Calculated properties

With HSE06@PBE, we obtain for ordered Ge1.5Si1.5N4 [P-6, no. 174] a calculated max. energy gap near EF of 4.771 eV and a calculated energy gap between occupied and unoccupied states of 4.771 eV.